Computed values

optB86b-vdW gives a parallel bilayer of BN sliding from Ab Bc to Ab Ca stacking (under a vertical pressure of 2 GPa, sites lettered from the bottom, anions in capitals) (remark: not checked against measurements; this method probably binds layers somewhat too strongly) a sliding energy barrier of 6.92 meV per unit cell and a barrier height per unit area along the sliding path of 1.268 meV/Å^2.
rev-vdW-DF2 predicts that α-In2Se3-prototype In2S3 bilayer (top layer fourfold side up, bottom layer fourfold side down) sliding from AbBcA BaCcB to AbBcA CbAaC (ε_biaxial = -4%, registry given bottom first, anions in caps) (remark: not checked against measurements; a layer's own planes slip at some shifts, so it may keep its form only by symmetry; this method probably binds layers somewhat too strongly; a change to the β form may be easier than sliding) has a sliding energy barrier of 16.77 meV per unit cell and a barrier height per unit area along the sliding path of 1.388 meV/Å^2.